Computed values

We ran WC on a (001)-oriented slab of WAl (film thickness ~12 Å, {100}-oriented with respect to the parent cubic axes, Cu in place of the outermost Al) and found that its DOS within ~0.2 eV of E$_{F}$ is 1.002 states/eV per atom.

We ran MS-PBEl on the (101) surface of Mg2Pd (space group I4/mcm) (10.5 Å film) and found that its workfunction is 3.77 eV.

When a (10$\bar{1}$0)-oriented slab of Ca$_{2}$Pd$_{4}$InSn (roughly 8 angstroms thick) is calculated with GGA-PBEsol, the length of lattice vector a is 4.552 Å, the unit-cell edge length b is 8.940 Å, the mean NN distance is 2.708 Å and the thickness between the outermost atoms is 6.223 Å.

When monoclinic ordered Mo$_{2}$As$_{2.5}$P$_{0.5}$ (space group #8) is calculated with r²SCAN, the DOS within ~0.4 eV of E$_{F}$ is 0.261 states/eV per atom and the mixing enthalpy with respect to P$\bar{6}$m2 Mo$_{2}$P$_{3}$ and P$\bar{6}$m2 Mo$_{2}$As$_{3}$ is 19.87 meV/atom.

When Ga2Al2P3As (space group Cmm2) is calculated with BLYP+D3(BJ), the calculated electronic band gap is 1.52 eV.

We ran TASK on Y2TaBiO8 (space group I-4m2) and found that its calculated electronic band gap is 2.80 eV.

We ran r2SCAN+rVV10 on monoclinic InBiS$_{2}$ (space group #8) and found that its calculated electronic band gap is 0.82 eV.

When the tetragonal HfTaAu(100) surface (space group #129) (thickness t = 8.6 Å) is calculated with GGA-PBEsol, the workfunction is 3.89 eV.